Computed values

Formula; Method; Remark; d(I–Si) at the transition state for the incipient bond [angstrom]; Magnitude of the imaginary vibrational wavenumber at the saddle point, slab kept rigid [1/cm]; net Bader charge on the adsorbate in the activated complex [e]; ZPVE correction to the forward barrier height [eV]
TiI4* + SiI3* → TiI3* + SiI4* on the Si-terminated TiSi(210) surface, Miller indices referred to axes b < c < a; rev-vdW-DF2; further bonds break past the saddle; 3.63; 25; -1.57; -0.01